DFT results

Cl at the coincidence interface of Cu(111) with O-terminated α-Al2O3(0001), one solute atom per 0.72 nm², matched at 13:4 surface cells, rotated by 13.9°, Al2O3 strained by -4.2% and -4.2% by r2SCAN meta-GGA (remark: not checked against measurements; an idealized interface, with no sites tried inside the Al2O3; the host has moments that may be an artifact) → impurity segregation energy from substitutional solution in bulk copper, energetically most favourable site (negative if bound) -0.73 eV
AlN(101̄0) slab with each top Al terminated by a single OH and each top N by a single H, surface O atom (bonded to 2 H and Al; donating an H bond to F, donating an H bond to O; 0.1 Å above the adsorbate-free surface's top heavy atom) beside intact adsorbed WF6, surface concentration Γ = 1.08 nm⁻² by PBEsol ΔSCF on r²SCAN+rVV10 geometries (remark: its lab check passed, but had no case like this; the surface is metastable, as it has a lower form; partly dissociated, with a bond stretched by over 18%; at best metastable, as a reacted form is lower; a bond of the surface opens) → O 1s binding energy (referenced to the vacuum level of the adsorbate-free surface, calibrated to one measured line) 538.54 eV